Computed values

Calculations on InBO<sub>3</sub>(10-11) (R-3c)/Ca<sub>5</sub>P<sub>3</sub>O<sub>12</sub>F(10-11) (P6<sub>3</sub>/m) with r2SCAN+rVV10 with HSE06 band edges yield a valence offset (film less substrate) of 0.06 eV and a conduction offset (film less substrate) of -2.73 eV.
Calculations on HgCdTe<sub>2</sub>(100) (P-4m2) [zincblende (110)]/Si<sub>3</sub>N<sub>4</sub>(10-10) (P31c) with r2SCAN+rVV10 with HSE06 band edges yield a valence offset (film less substrate) of 1.03 eV and a conduction offset (film less substrate) of -4.68 eV.